{"formula": "beta-BiFeO3", "case": "(100) facet, 11.1 Å film", "xc": "r2SCAN+rVV10", "remark": "not the ground state", "net magnetic moment μ [μB/atom]": 1.00}